Simulation summary

compound	space group	system	functional	remark	result
L12 Rh3V(111) slab	-	6.5 Å thick film	DFT (LDA)	-	density of states within about 0.2 eV of the Fermi level 1.148 states/eV per atom
HfPdCu	I4mm	(110) surface, 9.5 Å film	DFT (PBEsol)	-	density of states within about 0.2 eV of the Fermi level 0.488 states/eV per atom
MoNb(110) slab	Pm-3m	13.6 Å thick film	DFT (LDA)	-	density of states within about 0.2 eV of the Fermi level 0.823 states/eV per atom
Co2Ir3W	-	(110) film, thickness ≈ 8 Å, indices referred to the ordered cell, Ni substituted for the outermost Co	DFT (PBEsol)	-	density of states within about 0.2 eV of the Fermi level 1.358 states/eV per atom; spin polarisation near the Fermi level -13.40 %; largest spin moment on one atom 0.953 μB
Ag (metallic silver)	Fm-3m	(311) surface plane, 15.9 Å thick film	hybrid DFT (HSE06)	-	density of states within about 0.2 eV of the Fermi level 0.239 states/eV per atom
Zr4Hf4Sc3(001) slab	Immm	17.4 Å thick film	TASK	-	density of states within about 0.2 eV of the Fermi level 1.089 states/eV per atom
SrZn2Sn2	P21/m	(100) surface, 4.7 Å film	hybrid DFT (HSE06)	-	density of states within about 0.2 eV of the Fermi level 0.351 states/eV per atom
AlTi2(10-10) slab	P-62m	13.0 Å thick film	hybrid DFT (HSE06)	-	density of states within about 0.2 eV of the Fermi level 0.346 states/eV per atom
AlZr2C(11-20) slab	R-3m	9.9 Å thick film	vdW-DF-cx	-	density of states within about 0.2 eV of the Fermi level 0.711 states/eV per atom
Ti2WAl	Fm-3m	(110) surface, 6.7 Å film	hybrid DFT (HSE06)	-	density of states within about 0.2 eV of the Fermi level 0.549 states/eV per atom
YMg2As2(0001) slab	P-3m1	13.7 Å thick film	DFT (r2SCAN)	-	density of states within about 0.2 eV of the Fermi level 0.414 states/eV per atom
B2 TiRu	Pm-3m	(110) surface, 8.6 Å film	DFT (PBEsol)	-	density of states within about 0.2 eV of the Fermi level 0.706 states/eV per atom
Hf2NbC3	P-3m1	(10-10) surface, 5.6 Å film	r²SCAN+SOC	doubtful: the average over energy may be far from the value at the Fermi level itself, and can even change the other way	density of states within about 0.2 eV of the Fermi level 0.304 states/eV per atom
CaBa5	-	(10-10) film, film thickness ca. 13 Å, Miller–Bravais indices {11-20} in the hexagonal parent, La substitution at the outermost Ba positions	DFT (r2SCAN)	-	density of states within about 0.2 eV of the Fermi level 1.589 states/eV per atom
InNbHf(110) slab	I4mm	22.6 Å thick film	DFT (r2SCAN)	-	density of states within about 0.2 eV of the Fermi level 1.178 states/eV per atom
WNbTa4(101) slab	P4/mmm	9.3 Å thick film	r²SCAN+SOC	-	density of states within about 0.2 eV of the Fermi level 1.100 states/eV per atom
CuNi2Hf(100) slab	I4/mmm	7.5 Å thick film	DFT (r2SCAN)	-	density of states within about 0.2 eV of the Fermi level 0.835 states/eV per atom
W2TaB4	Immm	-	rev-vdW-DF2	-	density of states within about 0.2 eV of the Fermi level 0.304 states/eV per atom
SnCuAg2Te4(100) slab	I-42m	15.3 Å thick film	DFT (r2SCAN)	-	density of states within about 0.2 eV of the Fermi level 0.429 states/eV per atom
Pd8Al	-	(001) film, about 8 Å thick, with Ga for the outermost Al	optPBE-vdW	-	density of states within about 0.2 eV of the Fermi level 1.208 states/eV per atom
Ni2Pt(001) slab	Cmcm	9.2 Å thick film	r²SCAN+rVV10	-	density of states within about 0.2 eV of the Fermi level 1.112 states/eV per atom; spin polarisation near the Fermi level -71.12 %; largest spin moment on one atom 1.015 μB
InAg5Au4	-	(100) film, thickness ≈ 7 Å, indices referred to the ordered cell, Li substituted for the outermost Ag	vdW-DF-C09	doubtful	density of states within about 0.2 eV of the Fermi level 0.236 states/eV per atom
AgV4Te8(001) slab	F-43m	10.9 Å thick film	hybrid DFT (HSE06)	-	density of states within about 0.2 eV of the Fermi level 0.192 states/eV per atom; spin polarisation near the Fermi level -63.75 %; largest spin moment on one atom 2.116 μB
NbPd2Al3	P4/mmm	-	r²SCAN+SOC	-	density of states within about 0.2 eV of the Fermi level 0.302 states/eV per atom
Bi4PdRh(101) slab	P4/mmm	11.6 Å thick film	DFT (LDA)	doubtful: the k-mesh, or the interpolation on it, may be too coarse	density of states within about 0.2 eV of the Fermi level 0.506 states/eV per atom
NiRu4Hf5(101) slab	P4/mmm	12.5 Å thick film	GAM	doubtful: the cells may differ in a second way, such as a distortion that only some of them made, so their differences needn't come from the stated change	density of states within about 0.2 eV of the Fermi level 0.665 states/eV per atom
NbSn2	I4/mcm	(100) surface, 10.3 Å film	SCAN+rVV10	-	density of states within about 0.2 eV of the Fermi level 0.891 states/eV per atom
TiRu3Al2	P4/mmm	(101) surface, 11.4 Å film	DFT (r2SCAN)	-	density of states within about 0.2 eV of the Fermi level 0.588 states/eV per atom
V3Ti(001) slab	Cmcm	8.4 Å thick film	hybrid DFT (HSE06)	-	density of states within about 0.2 eV of the Fermi level 0.898 states/eV per atom
NiPt	I41/amd	(001) surface, 3.8 Å film	DFT (PBEsol)	-	density of states within about 0.2 eV of the Fermi level 1.626 states/eV per atom; spin polarisation near the Fermi level -51.78 %; largest spin moment on one atom 0.821 μB; magnetocrystalline anisotropy (positive for an easy axis) -2.829 meV/atom; magnetocrystalline anisotropy per area of the film (positive for an easy axis) -13.34 mJ/m²; orbital moment of the most magnetic element 0.038 μB
Al5Co4Nb	P4/mmm	-	MS1	-	density of states within about 0.2 eV of the Fermi level 0.477 states/eV per atom
TiAuAl	P-6m2	-	DFT (LDA)	-	density of states within about 0.2 eV of the Fermi level 0.851 states/eV per atom; mean Fermi velocity 2.916 10⁵ m/s